{"compound": "GaSe (gallium selenide)", "space_group": "R3m, rhombohedral", "method": "a calculation of effective masses (r2SCAN on HSE06's structure, without spin-orbit coupling)", "smallest principal effective mass of holes [mₑ]": 0.35, "m_h* along the heaviest direction [mₑ]": 3.17, "energy separation between the highest and second-highest valence bands at the VBM k-point [eV]": 0.99, "smallest splitting between the lowest and next conduction bands near the conduction band minimum [eV]": 1.10, "smallest energy separation to the next band among states near the valence band maximum [eV]": 0.83, "average effective mass of the heavier carrier (r2SCAN) [mₑ]": 0.86, "measured": "GaSe (phase not stated): hole mass = 0.5 m_e (density-of-states, approximate value, p-type, Hall constant)"}
{"compound": "rock-salt scandium nitride", "method": "a calculation of effective masses (r2SCAN on HSE06's structure, without spin-orbit coupling)", "smallest principal effective mass of holes [mₑ]": 0.42, "m_h* along the heaviest direction [mₑ]": 0.42, "energy separation between the highest and second-highest valence bands at the VBM k-point [eV]": 0.00, "smallest splitting between the lowest and next conduction bands near the conduction band minimum [eV]": 4.69, "smallest energy separation to the next band among states near the valence band maximum [eV]": 0.00, "absolute CBM offset between spin channels [eV]": 0.00}
{"compound": "CsCuMgSe2", "space_group": "I-4m2, tetragonal", "method": "a calculation of effective masses (r2SCAN on HSE06's structure, without spin-orbit coupling)", "smallest principal effective mass of holes [mₑ]": 1.05, "m_h* along the heaviest direction [mₑ]": 28.44, "density of states effective mass of holes m_dh [mₑ]": 4.33, "energy separation between the highest and second-highest valence bands at the VBM k-point [eV]": 0.00, "smallest energy separation to the next band among states near the valence band maximum [eV]": 0.00}
{"compound": "Ruddlesden-Popper barium orthoplumbate", "space_group": "I4/mmm, tetragonal", "method": "a calculation of effective masses (r2SCAN on HSE06's structure, without spin-orbit coupling)", "smallest principal effective mass of holes [mₑ]": 1.88, "m_h* along the heaviest direction [mₑ]": 2.15, "energy separation between the highest and second-highest valence bands at the VBM k-point [eV]": 0.05, "smallest r²SCAN direct gap between the first and second conduction bands near the band edge [eV]": 2.74, "smallest energy separation to the next band among states near the valence band maximum [eV]": 0.00}
{"compound": "ZnAlAsSe", "space_group": "Pmm2, orthorhombic", "method": "a calculation of effective masses (r2SCAN on HSE06's structure, without spin-orbit coupling)", "smallest principal effective mass of holes [mₑ]": 0.16, "m_h* along the heaviest direction [mₑ]": 5.15, "energy separation between the highest and second-highest valence bands at the VBM k-point [eV]": 0.42, "smallest splitting between the lowest and next conduction bands near the conduction band minimum [eV]": 0.77, "smallest energy separation to the next band among states near the valence band maximum [eV]": 0.34, "average effective mass of the heavier carrier (r2SCAN) [mₑ]": 0.41}
{"compound": "Ag4P2S7", "space_group": "C2/c, monoclinic", "method": "a calculation of effective masses (r2SCAN on HSE06's structure, without spin-orbit coupling)", "smallest principal effective mass of holes [mₑ]": 0.62, "m_h* along the heaviest direction [mₑ]": 7.43, "energy separation between the highest and second-highest valence bands at the VBM k-point [eV]": 0.11, "smallest splitting between the lowest and next conduction bands near the conduction band minimum [eV]": 0.15, "smallest energy separation to the next band among states near the valence band maximum [eV]": 0.00, "absolute CBM offset between spin channels [eV]": 0.00}
{"compound": "Cu2SiSe3", "space_group": "Cc, monoclinic", "method": "a calculation of effective masses (r2SCAN on HSE06's structure, without spin-orbit coupling)", "smallest principal effective mass of holes [mₑ]": 0.32, "m_h* along the heaviest direction [mₑ]": 3.57, "energy separation between the highest and second-highest valence bands at the VBM k-point [eV]": 0.14, "smallest splitting between the lowest and next conduction bands near the conduction band minimum [eV]": 0.79, "smallest energy separation to the next band among states near the valence band maximum [eV]": 0.10, "absolute CBM offset between spin channels [eV]": 0.00}
{"compound": "YCuTe2", "space_group": "P3m1", "method": "a calculation of effective masses (r2SCAN on HSE06+D3's structure, without spin-orbit coupling)", "smallest principal effective mass of holes [mₑ]": 0.26, "m_h* along the heaviest direction [mₑ]": 0.63, "energy separation between the highest and second-highest valence bands at the VBM k-point [eV]": 0.02, "smallest splitting between the lowest and next conduction bands near the conduction band minimum [eV]": 1.76, "smallest energy separation to the next band among states near the valence band maximum [eV]": 0.00, "average effective mass of the heavier carrier (r2SCAN) [mₑ]": 0.52}
{"compound": "Cs2O", "space_group": "P-3m1", "method": "a calculation of effective masses (r2SCAN on HSE06+D3's structure, without spin-orbit coupling)", "smallest principal effective mass of holes [mₑ]": 1.18, "m_h* along the heaviest direction [mₑ]": 1.82, "energy separation between the highest and second-highest valence bands at the VBM k-point [eV]": 0.45, "smallest splitting between the lowest and next conduction bands near the conduction band minimum [eV]": 1.80, "smallest energy separation to the next band among states near the valence band maximum [eV]": 0.19, "average effective mass of the heavier carrier (r2SCAN) [mₑ]": 1.54}
{"compound": "InTeCl (indium telluride chloride)", "space_group": "P3m1, trigonal", "method": "a calculation of effective masses (r2SCAN on HSE06+D3's structure, without spin-orbit coupling)", "smallest principal effective mass of holes [mₑ]": 0.62, "m_h* along the heaviest direction [mₑ]": 3.07, "energy separation between the highest and second-highest valence bands at the VBM k-point [eV]": 0.00, "smallest splitting between the lowest and next conduction bands near the conduction band minimum [eV]": 2.52, "smallest energy separation to the next band among states near the valence band maximum [eV]": 0.00}
{"compound": "ZnWO4 (zinc tungstate)", "space_group": "P2/c, monoclinic", "method": "a calculation of effective masses (r2SCAN on HSE06's structure, without spin-orbit coupling)", "smallest principal effective mass of holes [mₑ]": 1.66, "m_h* along the heaviest direction [mₑ]": 3.84, "energy separation between the highest and second-highest valence bands at the VBM k-point [eV]": 0.19, "smallest splitting between the lowest and next conduction bands near the conduction band minimum [eV]": 0.67, "smallest energy separation to the next band among states near the valence band maximum [eV]": 0.04}
{"compound": "SiSbH", "space_group": "Cmc21, orthorhombic", "method": "a calculation of effective masses (r2SCAN on HSE06+D3's structure, without spin-orbit coupling)", "smallest principal effective mass of holes [mₑ]": 0.33, "m_h* along the heaviest direction [mₑ]": 0.48, "energy separation between the highest and second-highest valence bands at the VBM k-point [eV]": 0.24, "smallest splitting between the lowest and next conduction bands near the conduction band minimum [eV]": 1.36, "smallest energy separation to the next band among states near the valence band maximum [eV]": 0.00}
{"compound": "TlIn(BO3)2", "space_group": "R-3, rhombohedral", "method": "a calculation of effective masses (r2SCAN on HSE06's structure, without spin-orbit coupling)", "smallest principal effective mass of holes [mₑ]": 1.31, "m_h* along the heaviest direction [mₑ]": 3.10, "energy separation between the highest and second-highest valence bands at the VBM k-point [eV]": 0.69, "smallest r²SCAN direct gap between the first and second conduction bands near the band edge [eV]": 3.81, "smallest energy separation to the next band among states near the valence band maximum [eV]": 0.35}
{"compound": "monoclinic BaBiO3", "space_group": "C2/m", "method": "a calculation of effective masses (r2SCAN on HSE06's structure, without spin-orbit coupling)", "smallest principal effective mass of holes [mₑ]": 0.50, "m_h* along the heaviest direction [mₑ]": 3.13, "energy separation between the highest and second-highest valence bands at the VBM k-point [eV]": 1.77, "smallest r²SCAN direct gap between the first and second conduction bands near the band edge [eV]": 4.00, "smallest energy separation to the next band among states near the valence band maximum [eV]": 1.39}
{"compound": "CsCuO", "space_group": "Cmcm, orthorhombic", "method": "a calculation of effective masses (r2SCAN on HSE06's structure, without spin-orbit coupling)", "smallest principal effective mass of holes [mₑ]": 0.36, "m_h* along the heaviest direction [mₑ]": 11.79, "energy separation between the highest and second-highest valence bands at the VBM k-point [eV]": 0.13, "smallest splitting between the lowest and next conduction bands near the conduction band minimum [eV]": 0.09, "smallest energy separation to the next band among states near the valence band maximum [eV]": 0.06}
{"compound": "NaYGe2N4", "space_group": "I-4, tetragonal", "method": "a calculation of effective masses (r2SCAN on LDA's structure, without spin-orbit coupling)", "smallest principal effective mass of holes [mₑ]": 0.49, "m_h* along the heaviest direction [mₑ]": 2.45, "density of states effective mass of holes m_dh [mₑ]": 1.55, "energy separation between the highest and second-highest valence bands at the VBM k-point [eV]": 0.77, "smallest energy separation to the next band among states near the valence band maximum [eV]": 0.66}
{"compound": "Li2CN2 (lithium cyanamide)", "space_group": "I4/mmm, tetragonal", "method": "a calculation of effective masses (r2SCAN on HSE06's structure, without spin-orbit coupling)", "smallest principal effective mass of holes [mₑ]": 0.62, "m_h* along the heaviest direction [mₑ]": 2.96, "energy separation between the highest and second-highest valence bands at the VBM k-point [eV]": 0.00, "smallest r²SCAN direct gap between the first and second conduction bands near the band edge [eV]": 1.79, "smallest energy separation to the next band among states near the valence band maximum [eV]": 0.00}
{"compound": "BaSrBiTaO6", "space_group": "R3, rhombohedral", "method": "a calculation of effective masses (r2SCAN on HSE06's structure, without spin-orbit coupling)", "smallest principal effective mass of holes [mₑ]": 0.62, "m_h* along the heaviest direction [mₑ]": 0.63, "energy separation between the highest and second-highest valence bands at the VBM k-point [eV]": 1.40, "smallest splitting between the lowest and next conduction bands near the conduction band minimum [eV]": 0.53, "smallest energy separation to the next band among states near the valence band maximum [eV]": 1.30, "absolute CBM offset between spin channels [eV]": 0.00}
{"compound": "MgCdSn2O6", "space_group": "R3, rhombohedral", "method": "a calculation of effective masses (r2SCAN on HSE06's structure, without spin-orbit coupling)", "smallest principal effective mass of holes [mₑ]": 2.78, "m_h* along the heaviest direction [mₑ]": 3.30, "energy separation between the highest and second-highest valence bands at the VBM k-point [eV]": 0.21, "smallest splitting between the lowest and next conduction bands near the conduction band minimum [eV]": 3.67, "smallest energy separation to the next band among states near the valence band maximum [eV]": 0.00}
{"compound": "chalcopyrite cadmium germanium phosphide", "space_group": "I-42d, tetragonal", "method": "a calculation of effective masses (r2SCAN on HSE06's structure, without spin-orbit coupling)", "smallest principal effective mass of holes [mₑ]": 0.23, "m_h* along the heaviest direction [mₑ]": 0.48, "energy separation between the highest and second-highest valence bands at the VBM k-point [eV]": 0.22, "smallest splitting between the lowest and next conduction bands near the conduction band minimum [eV]": 0.36, "smallest energy separation to the next band among states near the valence band maximum [eV]": 0.15, "average effective mass of the heavier carrier (r2SCAN) [mₑ]": 0.35}
{"compound": "ilmenite-type zinc metagermanate", "space_group": "R-3, rhombohedral", "method": "a calculation of effective masses (r2SCAN on HSE06's structure, without spin-orbit coupling)", "smallest principal effective mass of holes [mₑ]": 1.88, "m_h* along the heaviest direction [mₑ]": 4.87, "energy separation between the highest and second-highest valence bands at the VBM k-point [eV]": 0.31, "smallest splitting between the lowest and next conduction bands near the conduction band minimum [eV]": 3.67, "smallest energy separation to the next band among states near the valence band maximum [eV]": 0.00, "absolute CBM offset between spin channels [eV]": 0.00}
{"compound": "K4NaAlS4", "space_group": "I222, orthorhombic", "method": "a calculation of effective masses (r2SCAN on HSE06's structure, without spin-orbit coupling)", "smallest principal effective mass of holes [mₑ]": 2.26, "m_h* along the heaviest direction [mₑ]": 17.37, "energy separation between the highest and second-highest valence bands at the VBM k-point [eV]": 0.27, "smallest r²SCAN direct gap between the first and second conduction bands near the band edge [eV]": 1.55, "smallest energy separation to the next band among states near the valence band maximum [eV]": 0.11, "absolute CBM offset between spin channels [eV]": 0.00}
{"compound": "Ba2HgWO6", "space_group": "I-42m, tetragonal", "method": "a calculation of effective masses (r2SCAN on HSE06's structure, without spin-orbit coupling)", "smallest principal effective mass of holes [mₑ]": 3.53, "m_h* along the heaviest direction [mₑ]": 10.57, "energy separation between the highest and second-highest valence bands at the VBM k-point [eV]": 0.00, "smallest splitting between the lowest and next conduction bands near the conduction band minimum [eV]": 0.35, "smallest energy separation to the next band among states near the valence band maximum [eV]": 0.00}
{"compound": "HgIn2Se4 (mercury indium selenide)", "space_group": "P21/m, monoclinic", "method": "a calculation of effective masses (r2SCAN on HSE06+D3's structure, without spin-orbit coupling)", "smallest principal effective mass of holes [mₑ]": 0.18, "m_h* along the heaviest direction [mₑ]": 12.58, "energy separation between the highest and second-highest valence bands at the VBM k-point [eV]": 0.28, "smallest splitting between the lowest and next conduction bands near the conduction band minimum [eV]": 0.74, "smallest energy separation to the next band among states near the valence band maximum [eV]": 0.18}
{"compound": "InGaO3", "space_group": "R3m, rhombohedral", "method": "a calculation of effective masses (r2SCAN on HSE06's structure, without spin-orbit coupling)", "smallest principal effective mass of holes [mₑ]": 1.65, "m_h* along the heaviest direction [mₑ]": 2.71, "energy separation between the highest and second-highest valence bands at the VBM k-point [eV]": 0.50, "smallest splitting between the lowest and next conduction bands near the conduction band minimum [eV]": 4.02, "smallest energy separation to the next band among states near the valence band maximum [eV]": 0.20}
{"compound": "double perovskite barium zinc tungstate", "method": "a calculation of effective masses (r2SCAN on HSE06's structure, without spin-orbit coupling)", "smallest principal effective mass of holes [mₑ]": 1.06, "m_h* along the heaviest direction [mₑ]": 1.06, "energy separation between the highest and second-highest valence bands at the VBM k-point [eV]": 0.33, "smallest splitting between the lowest and next conduction bands near the conduction band minimum [eV]": 0.69, "smallest energy separation to the next band among states near the valence band maximum [eV]": 0.00, "average effective mass of the heavier carrier (r2SCAN) [mₑ]": 1.58}
{"compound": "CaCdSn2O6", "space_group": "R3, rhombohedral", "method": "a calculation of effective masses (r2SCAN on HSE06's structure, without spin-orbit coupling)", "smallest principal effective mass of holes [mₑ]": 2.59, "m_h* along the heaviest direction [mₑ]": 4.73, "energy separation between the highest and second-highest valence bands at the VBM k-point [eV]": 0.25, "smallest r²SCAN direct gap between the first and second conduction bands near the band edge [eV]": 3.22, "smallest energy separation to the next band among states near the valence band maximum [eV]": 0.00}
{"compound": "ScOBr (scandium oxybromide)", "space_group": "Pmmn, orthorhombic", "method": "r2SCAN+D4", "smallest principal effective mass of holes [mₑ]": 0.71, "energy separation between the highest and second-highest valence bands at the VBM k-point [eV]": 0.09, "ratio of maximum to minimum in-plane electron effective mass": 2.8, "minimum in-plane m_e* [mₑ]": 0.80}
{"compound": "Li8SiO6 (octalithium silicate)", "space_group": "Cm, monoclinic", "method": "a calculation of effective masses (r2SCAN on HSE06's structure, without spin-orbit coupling)", "smallest principal effective mass of holes [mₑ]": 3.97, "m_h* along the heaviest direction [mₑ]": 20.38, "energy separation between the highest and second-highest valence bands at the VBM k-point [eV]": 0.20, "smallest splitting between the lowest and next conduction bands near the conduction band minimum [eV]": 2.22, "smallest energy separation to the next band among states near the valence band maximum [eV]": 0.00}
{"compound": "perovskite strontium tantalum oxynitride", "space_group": "I4/mcm, tetragonal", "method": "a calculation of effective masses (r2SCAN on HSE06's structure, without spin-orbit coupling)", "smallest principal effective mass of holes [mₑ]": 0.15, "m_h* along the heaviest direction [mₑ]": 2.36, "energy separation between the highest and second-highest valence bands at the VBM k-point [eV]": 0.42, "smallest splitting between the lowest and next conduction bands near the conduction band minimum [eV]": 0.03, "smallest energy separation to the next band among states near the valence band maximum [eV]": 0.34, "absolute CBM offset between spin channels [eV]": 0.00}
{"compound": "NaAlSnS4", "space_group": "I-4, tetragonal", "method": "r²SCAN", "smallest principal effective mass of holes [mₑ]": 0.82, "m_h* along the heaviest direction [mₑ]": 1.85, "density of states effective mass of holes m_dh [mₑ]": 1.28, "energy separation between the highest and second-highest valence bands at the VBM k-point [eV]": 0.39, "smallest energy separation to the next band among states near the valence band maximum [eV]": 0.31, "splitting between the spin-up and spin-down valence band maxima [eV]": 0.00}
{"compound": "ZnZrS2Cl2", "space_group": "P-3m1", "method": "r2SCAN+D4", "smallest principal effective mass of holes [mₑ]": 0.34, "energy separation between the highest and second-highest valence bands at the VBM k-point [eV]": 0.00, "average in-plane hole effective mass [mₑ]": 0.34}